Calculated properties

According to DFT-LDA, RbKNaBi (F4̄3m, cubic) has a bulk modulus of 19 GPa.
At the MACE-MPA-0 (machine-learned potential) level, SnCd₂ZnO₄ (Imma, orthorhombic) shows a bulk modulus of 82 GPa.
At the SevenNet-0 (machine-learned potential) level, Ta2AgPt5 (P4/mmm) shows a bulk modulus of 251 GPa.
At the DFT (PBEsol) level, InGaAlN₃ (P6₃mc, hexagonal) shows a bulk modulus of 169 GPa.
At the DFT (PBEsol) level, Hf₂GeTiO₈ (Cmmm, orthorhombic) shows a bulk modulus of 229 GPa.
According to PET-MAD-S 1.6 (machine-learned potential), NaLiCdSiS₂Se₂ (P1, triclinic) has a bulk modulus of 37 GPa.
At the DFT (PBEsol) level, Ga₂SbSe (P4/mmm, tetragonal) shows a bulk modulus of 67 GPa.
According to DFT (PBEsol), WVSiGe₃ (Amm2, orthorhombic) has a bulk modulus of 179 GPa.
According to PET-OMat-S (machine-learned potential), TaWRe2P4 (Fmm2) has a bulk modulus of 215 GPa.
According to PET-OMat-S (machine-learned potential), ZrAgZn₂ (Fm3̄m, cubic) has a bulk modulus of 102 GPa.
According to DFT (r2SCAN), Ag₂ZnSiSe₄ (Pc, monoclinic) has a bulk modulus of 57 GPa.
According to hybrid DFT (HSE06), Nb₂Mo₃Si (Cmmm, orthorhombic) has a bulk modulus of 235 GPa.
At the DFT (PBEsol) level, Hf₂Pd₃PtAu₂ (C222, orthorhombic) shows a bulk modulus of 205 GPa.
At the DFT (PBEsol) level, La₂IrAg (P2₁/m, monoclinic) shows a bulk modulus of 63 GPa.
At the DFT (PBEsol) level, TaRuCu (I4mm, tetragonal) shows a bulk modulus of 234 GPa.
At the PET-OMat-S (machine-learned potential) level, In₅Al₂Sb₇ (R3m, rhombohedral) shows a bulk modulus of 39 GPa.
According to DFT (PBEsol), BaSrIr₄Ge₄ (Cmmm, orthorhombic) has a bulk modulus of 94 GPa.
At the DFT (PBEsol) level, BeRuTi2 (P4/mmm) shows a bulk modulus of 179 GPa.
At the EAM (force field) level, CoNi₈ (I4/mmm, tetragonal) shows a bulk modulus of 180 GPa.
At the DFT (r2SCAN) level, Au₂NiAg₃In₂ (C222, orthorhombic) shows a bulk modulus of 117 GPa.
According to PET-OMat-S (machine-learned potential), Hg₅SeTe₄ (R3m, rhombohedral) has a bulk modulus of 33 GPa.
According to rVV10, Fe₂Ta₂Te₅Se (Pm, monoclinic) has a bulk modulus of 34 GPa.
At the DFT (PBEsol) level, Au₂In₅Sn₃ (P1, triclinic) shows a bulk modulus of 60 GPa.
At the PET-OMAD-S (machine-learned potential) level, Mg2Cd2STe3 (Cm) shows a bulk modulus of 41 GPa.